First-principles data

crystal & space group & theory & density of electronic states g(E) within roughly 0.2 eV on either side of the Fermi level [states/eV per atom] & spin polarization around the Fermi energy [%] & highest spin moment of any atom [Bohr magnetons] \\
\hline
FeCuAl & P4/nmm & r2SCAN & 0.403 & -26.03 & 2.489 \\